Calculations on a Ni6ScGe4(20-21) slab (P-6m2) with r2SCAN meta-GGA (remark: on the NiGe side of (20−21), C next to Ni, O to Ni and Sc) yield a kinetic barrier to dissociation of surface-bound CO2 with the r2SCAN meta-GGA of 0.26 eV and a r2SCAN transition-state energy for CO2 dissociation of -1.08 eV. Calculations on a Sn2NiEr3(101) slab (Pnma) with r2SCAN meta-GGA (remark: on (101), next to Er) yield a kinetic barrier to dissociation of surface-bound CO2 with the r2SCAN meta-GGA of 0.32 eV and a r2SCAN transition-state energy for CO2 dissociation of -3.49 eV. With r2SCAN meta-GGA, we obtain for the (30-31) surface of LaGaBi2 (P6/mmm) (remark: on (30−31), C next to Bi and La, O to La) a kinetic barrier to dissociation of surface-bound CO2 with the r2SCAN meta-GGA of 1.03 eV, a dissociative chemisorption energy of CO2 with fragments on neighbouring sites at the r²SCAN level of -1.00 eV and a r2SCAN transition-state energy for CO2 dissociation of -0.49 eV. With r2SCAN meta-GGA, we obtain for a BiInTi6(211) slab (Pm-3) (remark: on (211), next to Ti) a kinetic barrier to dissociation of surface-bound CO2 with the r2SCAN meta-GGA of 0.19 eV, a dissociative chemisorption energy of CO2 with fragments on neighbouring sites at the r²SCAN level of -5.92 eV and a r2SCAN transition-state energy for CO2 dissociation of -3.77 eV. Calculations on a Pb3TlSe4(010) slab (Cmmm) with r2SCAN meta-GGA (remark: on the TlPbSe2 side of (010), next to Se) yield a kinetic barrier to dissociation of surface-bound CO2 with the r2SCAN meta-GGA of 3.07 eV, a ΔE‡_diss from CO2(g) (r²SCAN) of 2.926 eV and a r2SCAN transition-state energy for CO2 dissociation of 2.93 eV. Calculations on a Ti2Eu3O5(001) slab (Immm) with r2SCAN meta-GGA (remark: on (001), C next to Eu, O to Eu and Ti) yield a kinetic barrier to dissociation of surface-bound CO2 with the r2SCAN meta-GGA of 0.06 eV, a dissociative chemisorption energy of CO2 with fragments on neighbouring sites at the r²SCAN level of -1.99 eV and a r2SCAN transition-state energy for CO2 dissociation of -1.52 eV. With r2SCAN meta-GGA, we obtain for a PdCeAs(10-12) slab (P63/mmc) (remark: on (10−12), C next to Ce and Pd, O to Ce) a kinetic barrier to dissociation of surface-bound CO2 with the r2SCAN meta-GGA of 0.74 eV. Calculations on a Sn16Cu19(01-1) slab (P1) with r2SCAN meta-GGA (remark: on the Cu5Sn4 side of (01−1), C next to Cu, O to Cu and Sn) yield a kinetic barrier to dissociation of surface-bound CO2 with the r2SCAN meta-GGA of 1.26 eV, a ΔE‡_diss from CO2(g) (r²SCAN) of 1.188 eV, a dissociative chemisorption energy of CO2 with fragments on neighbouring sites at the r²SCAN level of 0.94 eV and a r2SCAN transition-state energy for CO2 dissociation of 1.19 eV. Calculations on a NiFe3As4(10-1) slab (Pm) with r2SCAN meta-GGA (remark: on the first side of (10−1), C next to Fe, O to As and Fe) yield a kinetic barrier to dissociation of surface-bound CO2 with the r2SCAN meta-GGA of 1.18 eV, a ΔE‡_diss from CO2(g) (r²SCAN) of 0.997 eV, a dissociative chemisorption energy of CO2 with fragments on neighbouring sites at the r²SCAN level of 0.02 eV and a r2SCAN transition-state energy for CO2 dissociation of 1.00 eV. With r2SCAN meta-GGA, we obtain for a SnNi4Zr(100) slab (F-43m) (remark: on (100), C next to Ni and Zr, O to Zr) a kinetic barrier to dissociation of surface-bound CO2 with the r2SCAN meta-GGA of 0.79 eV and a r2SCAN transition-state energy for CO2 dissociation of -0.71 eV. Calculations on a Sn2Cu4Ca(310) slab (I4/mcm) with r2SCAN meta-GGA (remark: on (310), C next to Cu, O to Ca) yield a kinetic barrier to dissociation of surface-bound CO2 with the r2SCAN meta-GGA of 0.92 eV and a r2SCAN transition-state energy for CO2 dissociation of -0.90 eV. With r2SCAN meta-GGA, we obtain for a Sn2Pd2Mg(010) slab (Pmmn) (remark: on (010), nearest to Mg and Pd) a kinetic barrier to dissociation of surface-bound CO2 with the r2SCAN meta-GGA of 1.49 eV, a ΔE‡_diss from CO2(g) (r²SCAN) of 0.276 eV, a dissociative chemisorption energy of CO2 with fragments on neighbouring sites at the r²SCAN level of -0.29 eV and a r2SCAN transition-state energy for CO2 dissociation of 0.28 eV. Calculations on a Hf2SiAs3(001) slab (P-4m2) with r2SCAN meta-GGA (remark: on (001), C next to Hf, O to As) yield a kinetic barrier to dissociation of surface-bound CO2 with the r2SCAN meta-GGA of 2.21 eV, a ΔE‡_diss from CO2(g) (r²SCAN) of 2.098 eV and a r2SCAN transition-state energy for CO2 dissociation of 2.10 eV. With r2SCAN meta-GGA, we obtain for a Co7Mn(111) slab (Fm-3m) (remark: on the MnCo3 side of (111), next to Co and Mn) a kinetic barrier to dissociation of surface-bound CO2 with the r2SCAN meta-GGA of 0.47 eV. Calculations on a zinc-blende BiIn(110) slab with r2SCAN meta-GGA (remark: on (110), C next to In, O to Bi and In) yield a kinetic barrier to dissociation of surface-bound CO2 with the r2SCAN meta-GGA of 1.95 eV, a ΔE‡_diss from CO2(g) (r²SCAN) of 1.809 eV, a dissociative chemisorption energy of CO2 with fragments on neighbouring sites at the r²SCAN level of 1.61 eV and a r2SCAN transition-state energy for CO2 dissociation of 1.81 eV. With r2SCAN meta-GGA, we obtain for a Sc4Sb3Te(010) slab (Cmmm) (remark: on the Sc2SbTe side of (010), next to Sc) a kinetic barrier to dissociation of surface-bound CO2 with the r2SCAN meta-GGA of 1.20 eV, a ΔE‡_diss from CO2(g) (r²SCAN) of 0.301 eV, a dissociative chemisorption energy of CO2 with fragments on neighbouring sites at the r²SCAN level of 0.12 eV and a r2SCAN transition-state energy for CO2 dissociation of 0.30 eV. With r2SCAN meta-GGA, we obtain for a Rh7Mg4As6(111) slab (Im-3m) (remark: on the Rh side of (111), C next to Rh, O to Mg and Rh) a kinetic barrier to dissociation of surface-bound CO2 with the r2SCAN meta-GGA of 1.47 eV, a ΔE‡_diss from CO2(g) (r²SCAN) of 0.595 eV, a dissociative chemisorption energy of CO2 with fragments on neighbouring sites at the r²SCAN level of 0.01 eV and a r2SCAN transition-state energy for CO2 dissociation of 0.60 eV. Calculations on a Cu3PtCa4(001) slab (Pmm2) with r2SCAN meta-GGA (remark: on the first side of (001), nearest to Cu) yield a kinetic barrier to dissociation of surface-bound CO2 with the r2SCAN meta-GGA of 1.08 eV, a dissociative chemisorption energy of CO2 with fragments on neighbouring sites at the r²SCAN level of -2.03 eV and a r2SCAN transition-state energy for CO2 dissociation of -1.30 eV. With r2SCAN meta-GGA, we obtain for an Al2Zn10Ca(111) slab (Fmmm) (remark: on the first side of (111), C next to Zn, O to Al and Ca) a kinetic barrier to dissociation of surface-bound CO2 with the r2SCAN meta-GGA of 0.22 eV. Calculations on a Sn5Se7(001) slab (C2/m) with r2SCAN meta-GGA (remark: on the second side of (001), C next to Se, O to Sn) yield a kinetic barrier to dissociation of surface-bound CO2 with the r2SCAN meta-GGA of 2.50 eV, a ΔE‡_diss from CO2(g) (r²SCAN) of 2.353 eV, a dissociative chemisorption energy of CO2 with fragments on neighbouring sites at the r²SCAN level of 1.56 eV and a r2SCAN transition-state energy for CO2 dissociation of 2.35 eV. Calculations on a Ni6Sc2Ge(001) slab (C2/m) with r2SCAN meta-GGA (remark: on (001), next to Ni and Sc) yield a kinetic barrier to dissociation of surface-bound CO2 with the r2SCAN meta-GGA of 0.90 eV, a dissociative chemisorption energy of CO2 with fragments on neighbouring sites at the r²SCAN level of -1.63 eV and a r2SCAN transition-state energy for CO2 dissociation of -1.21 eV. With r2SCAN meta-GGA, we obtain for a Heusler SnAg2Li(110) slab (remark: on (110), nearest to Li) a kinetic barrier to dissociation of surface-bound CO2 with the r2SCAN meta-GGA of 1.30 eV, a ΔE‡_diss from CO2(g) (r²SCAN) of 1.044 eV, a dissociative chemisorption energy of CO2 with fragments on neighbouring sites at the r²SCAN level of 0.87 eV and a r2SCAN transition-state energy for CO2 dissociation of 1.04 eV. Calculations on a Ni6FeTi(201) slab (P4/mmm) with r2SCAN meta-GGA (remark: on (201), next to Ni and Ti) yield a kinetic barrier to dissociation of surface-bound CO2 with the r2SCAN meta-GGA of 0.50 eV and a r2SCAN transition-state energy for CO2 dissociation of -1.06 eV. With r2SCAN meta-GGA, we obtain for the (131) surface of ScWB3 (Cmcm) (remark: on (131), next to B and Sc) a kinetic barrier to dissociation of surface-bound CO2 with the r2SCAN meta-GGA of 1.13 eV and a dissociative chemisorption energy of CO2 with fragments on neighbouring sites at the r²SCAN level of -2.41 eV.